Os on Ti's site in tetragonal SrTiO3 in I4/mcm (charge +1, spin 3/2, about C1 symmetry, nucleus: Os with 6 O at 1.93 to 1.96 Å, part of the defect and with the most spin) was studied in DD-PBE0 on HSE06 geometries (remark: transition-metal guests' couplings missed their lab check; much of the isotropic part may be the PAW potential's error; the PAW potential made test molecules' isotropic parts too large; some of the distortion may be the host's own; the orbital term is left out, and may be large; the isotropic part lacks core polarization), where its isotropic ¹⁸⁹Os hyperfine coupling a equals -314 MHz.